Relaxed structures from a DFT study of the aqueous cleavage of the Si-N bond of Si(NH2)3-NH2 (a cluster model of silicon nitride) by water (helped by H2SO4); 3 further explicit waters, its parts already together

They can include metastable forms and fragments. Learned potentials proposed many of the starting structures.

An intermediate (18 H, 4 N, 8 O, 1 S and 1 Si atoms, singlet), relaxed in B3LYP-D4 in a continuum of water:
32
pbc="F F F"
N 0.292 -1.18 1.652
Si -1.087 0.05 1.068
N -1.227 0.691 2.638
N -2.384 1.371 0.405
N -1.958 -1.223 0.293
O -0.576 -1.608 -2.253
O 0.034 0.722 -0.051
S 1.072 1.897 0.104
O 2.108 1.405 1.019
O 1.574 2.089 -1.255
O 0.344 3.044 0.628
O 1.517 -2.499 -0.642
O 3.573 -0.68 -0.136
O 0.075 0.901 -3.282
H -2.938 -1.092 0.05
H -0.028 -1.841 2.367
H -1.852 1.449 2.895
H 0.636 1.339 -2.605
H -2.035 2.324 0.557
H -2.536 1.282 -0.604
H 4.053 -0.306 -0.89
H -0.71 0.341 3.439
H 1.087 -0.672 2.054
H -1.107 -1.418 -1.445
H -3.306 1.315 0.851
H 3.117 0.086 0.279
H -1.812 -2.184 0.598
H 2.245 -1.839 -0.599
H -0.353 -0.724 -2.626
H 0.681 -1.738 0.865
H 0.63 0.853 -4.075
H 0.868 -2.157 -1.3

An intermediate (18 H, 4 N, 8 O, 1 S and 1 Si atoms, singlet), relaxed in B3LYP-D4 in a continuum of water:
32
pbc="F F F"
N -0.557 -2.47 0.989
Si 0.323 -0.71 0.934
N -1.207 -0.052 1.988
N 1.041 0.933 0.798
N 1.663 -1.53 -0.24
O -1.086 3.18 -0.616
O -2.676 -1.585 -0.84
S -2.019 -0.305 -1.125
O -2.651 0.802 -0.382
O -1.906 -0.016 -2.555
O -0.561 -0.411 -0.624
O 0.128 2.025 -2.908
O 2.367 1.096 -1.546
O 1.161 -1.225 2.341
H 1.277 -2.182 -0.93
H 0.031 -3.234 0.643
H -1.763 -0.764 2.472
H -0.853 0.572 2.718
H 0.366 1.662 0.556
H 1.55 1.259 1.62
H 2.37 -2.04 0.297
H -1.866 0.497 1.417
H -1.418 -2.484 0.422
H -0.608 2.906 -1.43
H 1.954 1.124 -0.616
H 3.151 1.663 -1.507
H 2.157 -0.81 -0.783
H -0.506 1.28 -2.884
H -1.691 2.427 -0.457
H -0.81 -2.736 1.945
H 1.687 -0.551 2.793
H 0.951 1.677 -2.49
